Computed values

r2SCAN+rVV10 predicts that MoCl5 adsorbed on a full inhibitor layer of methanesulfonic acid (bound by MeSO3H + OH* → CH3SO3* + H2O; 3.4 per nm²) on amorphous SiO2 with 4.1 OH per nm² (1.45 nm² cell) (remark: one patch of a glass that a learned potential made; the slab has a lower form) has a closest approach of the molecule's Mo to any inhibitor O atom of 2.32 angstrom, a z(Mo, precursor) − z(top heavy atom, undisturbed layer) of 1.5 angstrom and a Bader net charge of the adsorbate of -0.05 e.

RPBE at r2SCAN's lattice predicts that N on O's site next to W on In's site in InGaZnO4 (P2/m) (Ga and Zn ordered in rows, charge +2, Cs symmetry, local vibrational mode: the only one, mainly a stretch of W-N) (remark: its lab check passed, but had no case like this) has a harmonic frequency of 893 cm⁻¹.